PW91 gives NiFe2Bi3S8 in R3m, no. 160 (remark: doubtful: it includes the strain energy of another functional's geometry) an energy of mixing ΔE_mix (reference states: Bi3Fe3S8 and Bi3Ni3S8, both in space group R-3m) of -14.71 meV atom⁻¹.